First-principles data

Task: estimate the PET-OMat-S (machine-learned potential) result for Fe6MnGe (P4/mmm) (remark: without LO-TO splitting).
Answer: maximum zone-center phonon frequency (no LO-TO splitting) 305 1/cm

Task: estimate the PBEsol result for a freestanding sheet of titanium disulfide (strained +1% along both in-plane axes) (remark: without LO-TO splitting).
Answer: maximum zone-center phonon frequency (no LO-TO splitting) 378 1/cm

Task: estimate the rVV10 result for NbPt3S3Se5 (P3m1) (remark: without LO-TO splitting).
Answer: maximum zone-center phonon frequency (no LO-TO splitting) 304 1/cm

Q: What does PBEsol give for NaSbTe₂ (C2/c) (remark: without LO-TO splitting)?
A: The maximum zone-center phonon frequency (no LO-TO splitting) is 181 1/cm.

Task: estimate the PET-MAD-S 1.6 (machine-learned potential) result for intermetallic CdLi₅ (P-62m) (remark: without LO-TO splitting).
Answer: maximum zone-center phonon frequency (no LO-TO splitting) 354 1/cm

Task: estimate the LDA result for intermetallic UGa₂ (P6/mmm) (remark: doubtful: the cell's symmetry or starting geometry may have kept it from a lower structure; without LO-TO splitting).
Answer: maximum zone-center phonon frequency (no LO-TO splitting) 184 1/cm

Task: estimate the optB88-vdW result for K2TeI6 (R-3) (remark: without LO-TO splitting).
Answer: maximum zone-center phonon frequency (no LO-TO splitting) 153 1/cm

Q: What does PET-OMat-S (machine-learned potential) give for MnFe6Ni7 (P4/mmm) (remark: without LO-TO splitting)?
A: The maximum zone-center phonon frequency (no LO-TO splitting) is 282 1/cm.

Q: What does PET-OMat-S (machine-learned potential) give for intermetallic Sc₂Co₂Zn (Immm) (remark: without LO-TO splitting)?
A: The maximum zone-center phonon frequency (no LO-TO splitting) is 267 1/cm.

Task: estimate the MACE-MPA-0 (machine-learned potential) result for AgGaGeSe₄ (I-4) (remark: without LO-TO splitting).
Answer: maximum zone-center phonon frequency (no LO-TO splitting) 240 1/cm

Task: estimate the PBEsol result for tin dioxide (P4₂/mnm) (lattice fixed to that of TiO₂) (remark: without LO-TO splitting).
Answer: maximum zone-center phonon frequency (no LO-TO splitting) 946 1/cm
Experimentally, unstrained SnO2 (rutile, P42/mnm) has a highest zone-centre phonon of 782 cm⁻¹ (single crystal, B2g, Raman active).

Q: What does PET-OMat-S (machine-learned potential) give for LaRhNiSnSb (P4/nmm) (remark: without LO-TO splitting)?
A: The maximum zone-center phonon frequency (no LO-TO splitting) is 237 1/cm.

Task: estimate the PET-OMat-S (machine-learned potential) result for Zr₂TiGe₆ (zirconium titanium germanide) (C222) (remark: without LO-TO splitting).
Answer: maximum zone-center phonon frequency (no LO-TO splitting) 255 1/cm

Task: estimate the PET-OMAD-S (machine-learned potential) result for ordered Sn₀.₅Ge₀.₅C₂ (P3m1) (remark: without LO-TO splitting).
Answer: maximum zone-center phonon frequency (no LO-TO splitting) 1224 1/cm

Task: estimate the SevenNet-0 (machine-learned potential) result for ordered Cs₀.₅Na₁.₅S (P-4m2) (remark: without LO-TO splitting).
Answer: maximum zone-center phonon frequency (no LO-TO splitting) 194 1/cm

Task: estimate the PET-OMat-S (machine-learned potential) result for intermetallic PdCuSn₆ (P-1) (remark: without LO-TO splitting).
Answer: maximum zone-center phonon frequency (no LO-TO splitting) 169 1/cm

Task: estimate the PET-OMAD-S (machine-learned potential) result for CaGeTe₂ (P4/mmm) (remark: without LO-TO splitting).
Answer: maximum zone-center phonon frequency (no LO-TO splitting) 204 1/cm

Q: What does PET-OMat-S (machine-learned potential) give for TaCoSi (tantalum cobalt silicide) (F-43m) (remark: without LO-TO splitting)?
A: The maximum zone-center phonon frequency (no LO-TO splitting) is 320 1/cm.

Task: estimate the PET-OMAD-S (machine-learned potential) result for PbHg₃SSe₃ (P3m1) (remark: without LO-TO splitting).
Answer: maximum zone-center phonon frequency (no LO-TO splitting) 188 1/cm

Q: What does HSE06 give for Ni₅PbGe (nickel lead germanide) (P4/mmm) (remark: without LO-TO splitting)?
A: The maximum zone-center phonon frequency (no LO-TO splitting) is 298 1/cm.

Q: What does PET-OMAD-S (machine-learned potential) give for Hg2Sn2AsSb3 (C2) (remark: without LO-TO splitting)?
A: The maximum zone-center phonon frequency (no LO-TO splitting) is 203 1/cm.

Q: What does SevenNet-0 (machine-learned potential) give for TaIr2Co (Ama2) (remark: without LO-TO splitting)?
A: The maximum zone-center phonon frequency (no LO-TO splitting) is 192 1/cm.

Task: estimate the PBEsol result for ordered YTe₀.₅S₀.₅ (R3m) (remark: without LO-TO splitting).
Answer: maximum zone-center phonon frequency (no LO-TO splitting) 314 1/cm

Task: estimate the MACE-MPA-0 (machine-learned potential) result for PuGe2 (P6/mmm) (remark: not the ground state; without LO-TO splitting).
Answer: maximum zone-center phonon frequency (no LO-TO splitting) 210 1/cm

Task: estimate the PBEsol result for intermetallic V₂WNb₂ (R-3m) (remark: without LO-TO splitting).
Answer: maximum zone-center phonon frequency (no LO-TO splitting) 253 1/cm

Q: What does HSE06 give for intermetallic YPd₂In₃ (P6/mmm) (remark: without LO-TO splitting)?
A: The maximum zone-center phonon frequency (no LO-TO splitting) is 245 1/cm.

Q: What does PET-OMat-S (machine-learned potential) give for Pb₂NiO₃F (P4/nmm) (remark: without LO-TO splitting)?
A: The maximum zone-center phonon frequency (no LO-TO splitting) is 569 1/cm.

Q: What does PET-OMat-S (machine-learned potential) give for intermetallic Pd₃Mn₇ (C2/m) (remark: without LO-TO splitting)?
A: The maximum zone-center phonon frequency (no LO-TO splitting) is 236 1/cm.

Task: estimate the r2SCAN result for MgBe₃Se₄ (magnesium beryllium selenide) (P-43m) (remark: without LO-TO splitting).
Answer: maximum zone-center phonon frequency (no LO-TO splitting) 542 1/cm

Q: What does r2SCAN give for Cd₂Ge₃ (cadmium germanide) (C2/m) (remark: without LO-TO splitting)?
A: The maximum zone-center phonon frequency (no LO-TO splitting) is 196 1/cm.

Q: What does PET-OMat-S (machine-learned potential) give for Fe5PtNi6 (Cmmm) (remark: without LO-TO splitting)?
A: The maximum zone-center phonon frequency (no LO-TO splitting) is 272 1/cm.

Q: What does MACE-MPA-0+D3(BJ) (machine-learned potential) give for AlSbSSe₃ (P1) (remark: doubtful: it relaxed to a cell whose proportions differ from the given one's by over 8%; without LO-TO splitting)?
A: The maximum zone-center phonon frequency (no LO-TO splitting) is 400 1/cm.